First-principles data

compound, system, functional, remark, result
α-cristobalite SiO2(101) with 4.9 single silanols per nm², "reaction O-SiMe3* + SiCl4 → O-SiCl3* + SiMe3Cl (inhibitor's displacement; following O-H* + SiMe3(NMe2) → O-SiMe3* + HNMe2; the grafted Si is bonded to one O of the surface), 1.63 nm² cell", RPBE//r2SCAN+rVV10, not checked against measurements, "precursor-state adsorption energy before reaction (negative = bound) 0.31 eV; reaction energy from separated reactants to separated products -0.21 eV; reaction energy ΔE, separated reactants → adsorbed products (before desorption) 0.10 eV; desorption energy of the gas-phase product -0.31 eV"
"Si(111), with one H on each top Si atom", "reaction Si-H* + SiH2(NEt2)2 → Si-SiH2(NEt2)* + HNEt2 (ligand exchange on a hydrogen-ended surface), 1.15 nm² cell", RPBE//r2SCAN+rVV10, not checked against measurements, "energy of adsorption of the unreacted species (exothermic taken as negative) 0.52 eV; reaction energy from separated reactants to separated products 0.49 eV; ΔE_rxn (separated reactants → separated products, best site found) 0.41 eV; ΔE (separated reactants → adsorbed products, before desorption) 0.90 eV; E_des of the gas-phase product -0.41 eV"